Simulation summary

Si(110) terminated with one F per outermost Si atom, etch step (*Si)SiF3 + Br(g) → *Si• + SiBrF3(g) (Br• breaking the last Si-Si back bond; once the site has reacted with 2 F2), 1.25 nm² supercell / r2SCAN+rVV10 (remark: this method missed its lab check on barriers; a lower path may exist; semilocal DFT tends to lower or remove radicals' barriers; without the halogen atom's spin-orbit coupling) / saddle-point energy relative to the separated reactants: 0.27 eV
F-covered Ru(10$\bar{1}$0) (1.1 F atoms per nm² on the terrace), etch step *Ru + *F → RuF(g) (the Ru is an adatom, and takes F from the terrace), 0.92 nm² supercell / RPBE//r2SCAN+rVV10 (remark: not checked against measurements; its electronic state is in doubt; r2SCAN+rVV10's magnetism here may be an artefact; the open-shell product is less sure; the saddle may be that of another motion) / effective barrier including desorption, defined as the largest rise from any state to a later state: 5.11 eV
hydroxylated α-Al$_2$O$_3$(0001) surface with 15.3 bridging OH groups per nm², intact adsorbed SiH2(NEt2)2, surface coverage 0.73 nm⁻² / r2SCAN on r2SCAN+rVV10 geometries / change in vacuum level on adsorption (after minus before): 0.32 eV
bare Ni(111), N atom (in C2H6N; bonded to 2 C, and to 2 Ni of the surface) of the adsorbed product of the step Ti(NMe2)4 → Ti(NMe2)3* + NMe2*, coverage 1.20 per nm² / PBEsol ΔSCF on r2SCAN+rVV10 geometries (remark: its lab check passed, but had no case like this; the product may have lower forms) / binding energy of the N 1s photoemission line (zero at the Fermi level, calibrated using one measured line): 398.33 eV
clean Ir(111), band of the antisymmetric deformation of CH3 bonded to Si (6 modes per cell) at the reacting site before the step Cl* + SiMe3* → SiMe3Cl (earlier: SiMe3Cl dissociates at its bond to Cl), 1.0 nm² surface cell / r2SCAN+rVV10 (remark: such values missed their lab check in r2SCAN+rVV10) / harmonic frequency ω of the band's lowest-frequency mode: 1410 cm-1 / upper end of the band's harmonic frequency range: 1430 cm-1
ordered Hf$_{0.5}$Zr$_{0.5}$O$_2$ [No. 2], Mn at an interstitial site, ordered alloy, under the most favorable growth conditions for the defect, Δμ_Mn = 0 eV relative to the elemental phase / r2SCAN with HSE06 band edges (remark: a lower state may be missing; not checked against measurements) / defect formation energy at mid-gap: 0.67 eV
H$_3$PO$_4$ attack on a Ga(OH)$_2$(H$_2$O)-PH$_2$ cluster representing GaP with Ga–P bond rupture in aqueous medium, 1 further explicit water, etchant at 1 M, pathway in which the metal is attacked first by the new group / ωB97M-V/SMD//B3LYP-D4 (remark: this method missed its lab check; includes the metal's uptake of water; the metal may hold too few waters) / relative electronic energy of the pre-reactive complex (separated reactants set to zero): -89.0 kJ/mol / electronic energy of TS1 (Ga–O bond formation) relative to the isolated reactants: -60.3 kJ/mol / electronic energy change from the separated reactants to the first intermediate (metal bearing a new group other than water, bond still intact): -111.8 kJ/mol / electronic energy change from the isolated reactants to transition state 2 (2 transfers of hydrogen): -30.7 kJ/mol / electronic energy of the second intermediate (bond intact, new non-water ligand on the metal) relative to separated reactants: -85.6 kJ/mol / ΔE$_{el}$ of the Ga–P bond-breaking transition state TS3 vs. separated reactants: -84.7 kJ/mol
single silicon vacancy near the boundary between SiO$_2$ and (110) Si$_{0.75}$Ge$_{0.25}$ epitaxially strained to Si, 0.8 Å deep in Si$_{0.75}$Ge$_{0.25}$ from interface 2, site coordinated by 1 O and 3 Si / r2SCAN meta-GGA (remark: one site in one model; one charge is only metastable; includes a wider rearrangement of the stack; its rebonding leaves an atom further out short of a bond; not converged with the cell's size; the same calculation in HSE06 missed its lab check) / (+1/0) charge transition level above the VBM of Si$_{0.75}$Ge$_{0.25}$: -1.08 eV
monoclinic ZrO$_2$, Ta-Sc pair ($\mathrm{Ta_{Zr}}$–$\mathrm{Sc_{Zr}}$), most favourable atomic arrangement for each defect charge / DD-r2SCAN (remark: not checked against measurements) / relaxation volume in charge state +1 with the Fermi level at the valence band maximum: -6.0 Å^3 / charge-state +1 relaxation volume, Fermi level pinned to the conduction band edge: -5.7 Å^3
near-interfacial V_O defect with one S atom added, a-HfO$_2$ on a-InGa$_3$Zn$_2$O$_8$, in the amorphous HfO$_2$, 0.2 Å away from interface 1 / HSE06 hybrid DFT (remark: one site in one model; the glass itself may hold the carrier; the passivant doesn't stay bonded at the defect; the defect moves or rebonds away from this site; includes a wider rearrangement of the stack; an unsure charge correction; this method missed its lab check) / thermodynamic transition level ε(+6/+4) relative to the valence band maximum of amorphous InGa$_3$Zn$_2$O$_8$: 2.60 eV
Al$_2$Au [No. 225], vacancy-mediated migration of Li, occupying the Al lattice site, associated with a missing Al atom / RPBE on r2SCAN geometries (remark: the same calculation in r2SCAN missed its lab check) / diffusion activation energy at constant vacancy concentration: 0.86 eV
perovskite BaTiO3 with 1 La for Ba and 1 Ga for Ti in 8 formula units, one quasi-random cell, stress-free, space group R3m / r2SCAN+rVV10 (remark: not checked against measurements) / ECN of La: 11.1 / maximum atomic displacement of La relative to its ideal position: 0.20 Å / mean bond distance around Ti: 1.961 Å / minimum bond length around Ti: 1.874 Å / ECN of Ti: 5.5 / maximum atomic displacement of Ti relative to its ideal position: 0.17 Å
β-Si$_3$N$_4$ [No. 176], Ge-C pair ($\mathrm{Ge_{Si}}$–$\mathrm{C_{Si}}$), spin-polarized, total moment 1 μB at charge state +1 and 0 μB at charge state 0, not the lowest-energy structure but a metastable one at charge state 0 / HSE06 + one-dimensional multiphonon theory (remark: one vibration describes it poorly; from an extrapolated curve; such values missed their lab check badly, and real capture can be far faster) / σ$_p$(T = 300 K) for direct multiphonon capture of a hole at a defect of charge 0: 3.7e-19 cm² / σ$_p$(T = 150 K) for direct multiphonon capture of a hole at a defect of charge 0: 3.1e-22 cm² / σ$_p$(T = 450 K) for direct multiphonon capture of a hole at a defect of charge 0: 6.3e-18 cm² / hole capture coefficient C$_p$ at room temperature by direct multiphonon capture, initial charge state 0: 4.3e-12 cm³/s / local Arrhenius activation energy of the cross-section for capturing a hole at charge 0, near 300 K: 0.21 eV
bare m-HfO$_2$($\bar{1}$11), reaction AlMe2Cl → AlMeCl* + Me* (dissociative adsorption), cell area 1.31 nm² / HSE06-D3(BJ)//r2SCAN+rVV10 (remark: not checked against measurements; other bonds change too) / ΔE$_{rxn}$ (separated reactants → product): -2.48 eV
InGaZnO$_4$ (amorphous, quench rate = 3 K/ps), O atom (neighbours Ga at 1.85 Å (which has 4 O), Ga at 1.90 Å (3 O), In at 2.16 Å (5 O); 2.93 Å from the defect) at an O vacancy (charge 0; the missing O was bonded to 1 In, 1 Ga and 1 Zn; nearest metals Ga at 1.6 Å, Zn at 1.6 Å, In at 1.9 Å, Ga at 3.5 Å and Ga at 3.6 Å) / LAK on r2SCAN geometries (remark: such values missed their lab check; a learned potential made the glass) / ¹⁷O quadrupolar coupling constant C_Q: 5.37 MHz / quadrupolar asymmetry parameter η$_Q$: 0.56
amorphous indium gallium zinc oxide with an atomic ratio of In:Ga:Zn = 1:3:2, Zn atom (bonded to 5 O; to 4 O without the defect; 3.69 Å from the defect) at an O vacancy (charge 0; the missing O was bonded to 1 In, 2 Ga and 1 Zn; nearest metals In at 1.6 Å, Ga at 2.0 Å, Zn at 2.1 Å, Ga at 2.2 Å and Zn at 3.6 Å) / LAK on r2SCAN geometries (remark: such values missed their lab check; a learned potential made the glass) / ⁶⁷Zn NQCC (C_Q): -14.5 MHz